Compound  Case  Method  Remark  Quadrupole coupling C_Q of ¹⁷O [MHz]
low-density amorphous structure of InGaZnO4 at 5.53 grams per cubic centimetre  O atom (bonded to 2 In and 1 Ga at 1.86 to 2.15 Å), defect-free quenched configuration #3  LAK on r2SCAN geometries  such values missed their lab check; a learned potential made the glass; the sign means little, as η is near 1  4.57